Simulation summary

Q: What does one-shot HSE06 on r2SCAN+rVV10 orbitals and geometries give for a free-standing (100) film of 6 cation layers cut from polar orthorhombic (Pca21) ZrO2 (polar axis c, 1×2 cell, bare, doped with 1 Sn for Zr per 51 Å² cell, dopants in the middle layers) (remark: not checked against measurements; the doped film is only metastable; the k-mesh can miss a band edge)?
A: The ionisation energy on the higher-vacuum-level side is 8.35 eV, the IE (lower-E_vac face) is 8.15 eV, the electron affinity Eea of the termination with the higher vacuum energy is 3.33 eV, the electron affinity Eea of the termination with the lower vacuum energy is 3.13 eV and the calculated Eg (counting any surface states) is 5.02 eV.